{"compound": "magnesium diffusion along the Σ9 (114)[1-10] symmetric tilt grain boundary in bcc Mo", "method": "GGA-PBEsol", "remark": "the same calculation in r2SCAN missed its lab check", "energy of the segregated solute minus that at its most stable site in bulk Mo [eV]": -1.07}